First-principles data

When the noncentrosymmetric orthorhombic Pca2₁ polymorph of ZrO2 ((111) film at -2% biaxial strain, single domain, axis 1 the long one and 3 along the polarization as counted from fluorite) is calculated with GGA-PBEsol (remark: not checked against measurements), the elastic modulus C11 is 413 GPa, the elastic modulus C22 is 388 GPa, the elastic modulus C33 is 361 GPa, the elastic modulus C23 is 132 GPa, the elastic modulus C13 is 134 GPa and the elastic modulus C12 is 176 GPa.
We ran HSE06 on an O vacancy with added H and F near the interface of amorphous HfO2 on amorphous In3GaZn2O8 (0.5 Å into the amorphous In3GaZn2O8 from interface 1) (remark: one site in one model) and found that its net spin magnetic moment in charge state 0 is 0.00 μB.
When O diffusion along the Σ7 (321)[-111] symmetric tilt grain boundary in fcc Rh is calculated with GGA-PBEsol (remark: the same calculation in r2SCAN missed its lab check), the barrier to interstitial diffusion of O along [-111] is 0.64 eV and the barrier to interstitial diffusion of O along [1-45] is 1.00 eV.
When the reaction HfCl4 → HfCl3* + Cl* on pristine TiN(100) (1.16 nm² cell) is calculated with rev-vdW-DF2//r2SCAN+rVV10 (remark: r2SCAN+rVV10 missed its lab check on barriers), the Ea from the adsorbed state is 1.53 eV and the ETS relative to the separated reactants is -1.67 eV.
When the aqueous cleavage of the Si-O bond of Si(CH(CH3)2)(OH)2-OSiH3 (a cluster model of a low-k film or a silane's monolayer) by F⁻ (3 further explicit waters, etchant at 1 mol/L, associative path) is calculated with r2SCAN-D4/SMD//B3LYP-D4 (remark: this method missed its lab check; the change with temperature is unreliable), the per-bond log10 TST rate (rate in s⁻¹) for 1 M etchant at T = 80 °C is 1.6.
We ran ωB97X-D3(BJ) on gaseous ZnH(CF3)⁺ (doublet, cation of: hydrido(trifluoromethyl)zinc) and found that its stockholder (Hirshfeld) charge on Zn is 0.68 e, its stockholder (Hirshfeld) charge on H is -0.01 e, its net charge on the trifluoromethyl ligand from Hirshfeld population analysis is 0.33 e, its Hirshfeld atomic spin population of zinc is 0.14, its Hirshfeld atomic spin population of hydrogen is 0.11 and its Hirshfeld spin density on the CF3 group is 0.75.
We ran HSE06 on r2SCAN geometries on an O atom (bonded to 2 In and 1 Zn; 2.91 Å from the defect) at interstitial H (charge -1; as H on metal; nearest metals In at 1.7 Å, Zn at 2.8 Å, In at 3.1 Å, Ga at 3.2 Å and Ga at 3.2 Å) in a-InGaZnO (In:Ga:Zn = 3:2:1) (remark: such values missed their lab check; a learned potential made the glass; usually not the lowest form at this charge; the sign means little, as η is near 1) and found that its ¹⁷O QCC (C_Q) is 4.81 MHz.
We ran r2SCAN+rVV10 on initially unpassivated aluminum (100) surface with fluorine adsorbed to an areal density of 0.8 atoms/nm² (1.27 nm² cell) and found that its mean net atomic charge (Bader) of added F with 2 Al neighbors is -1.01 e and its mean bonded F-Al interatomic distance, added F attached to 2 Al is 1.861 Å.
We ran rev-vdW-DF2 on O on N's site beside a vacancy of N in free-standing monolayer h-BN (remark: depends on the cell's size; not checked against measurements) and found that its formation energy when neutral (from O2 gas and N2 gas) is 6.12 eV.
We ran ωB97M-V/SMD//B3LYP-D4 with no outer waters on aqueous [Co(C2H3O2)(H2O)5]⁺ (octahedral, quartet, ligand bound by 1 carboxyl O; ligand, in any protonation state: acetate) and found that its Co charge in Knizia's intrinsic atomic orbital scheme is 1.42 e, its intrinsic atomic orbital charge on the acetate ligand is -0.75 e, its average H2O ligand charge (IAO) is 0.07 e, its q_IAO(most positive H) is 0.433 e and its electron spin population at the cobalt centre is 2.80.
We ran HISS on an O vacancy plus added NH near the interface between amorphous Al2O3 and the amorphous InGaZnO4 beneath it (0.2 Å into the amorphous InGaZnO4 from interface 1) (remark: one site in one model; a metastable level in HSE06; the glass itself may hold the carrier; the passivant doesn't stay bonded at the defect; includes a wider rearrangement of the stack; an unsure charge correction; the same calculation in HSE06 missed its lab check) and found that its +3/+2 CTL referenced to the VBM of amorphous InGaZnO4 is 2.88 eV.
When the reaction SiH3CH3(g) → SiH2CH3* + H* (dissociative adsorption) at neighbouring atoms of two dimers in one row (bare Ge and bare Ge) on bare germanium (001) wafer surface, 2×1 reconstructed (2.56 nm² cell) is calculated with r2SCAN+rVV10, the ΔE_ZPE of the intrinsic activation barrier (adsorbed state → TS) is -0.06 eV, the zero-point vibrational contribution to the energy of the activated complex, relative to the separated reactants is -0.05 eV, the zero-point vibrational energy (ZPVE) correction to the adsorption energy of the reactant before it reacts is 0.01 eV and the ΔE_ZPE of the product state, referenced to the separated reactants is 0.02 eV.
When gaseous MoO(OH)2 (name: dihydroxooxomolybdenum) is calculated with PBE0-D3(BJ)//ωB97X-D3(BJ) (remark: not checked against measurements; a ground state's spin is unsure), the vertical ionization potential is 8.59 eV, the adiabatic IE is 7.95 eV, the vertical electron affinity EA_v is 0.88 eV and the adiabatic electron affinity is 1.14 eV.
When delta-Al3Ni2 (r2SCAN structure) is calculated with HSE06 + Boltzmann transport with a constant mean free path (remark: the same calculation in r2SCAN missed its lab check), the ordinary Hall coefficient for B ∥ a and ωcτ ≪ 1 at 295 K (RH < 0 for electrons) is 1.81 ×10⁻¹⁰ m³/C, the weak-field ordinary Hall constant at 295 K for a c-axis field (positive if hole-like) is 3.17 ×10⁻¹⁰ m³/C and the ordinary Hall coefficient R0 in the weak-field limit at 295 K, averaged over directions (negative for electron-like carriers) is 2.26 ×10⁻¹⁰ m³/C.
When the dissociation of IrH(PF3)⁻ into Ir(PF3) and H⁻ in the gas phase is calculated with ωB97M-V//ωB97X-D3(BJ) (remark: not checked against measurements; includes a large, rough spin-orbit shift), the ΔE_diss(0 K) is 4.21 eV.
We ran a collision-limit estimate on r2SCAN-D4//PBE0-D3(BJ) on the gas-phase reaction HfEt4 → HfEt3 + Et (remark: not checked against measurements) and found that its upper bound on log10(k∞/s⁻¹) at 200 °C is -12.6, its upper bound on log10(k∞/s⁻¹) at 300 °C is -7.0 and its upper bound on log10(k∞/s⁻¹) at 400 °C is -3.1.